Calculated properties

Calculations on Rh substituting for Ir (4-fold site) in BaIr2Sn2 [Cmme] (1 in 12) with SG4 yield a density of states within about 0.4 eV of the Fermi level of 0.595 states/eV per atom.
Calculations on 2H-TaS2 [P63/mmc] with HISS+SOC yield a density of states within about 0.4 eV of the Fermi level of 0.464 states/eV per atom.